First-principles data

* Rb2KAg3Sb2 [R-3m, #166], +1% (10-10) biaxial strain: PBEsol effective mass of electrons 0.31 m₀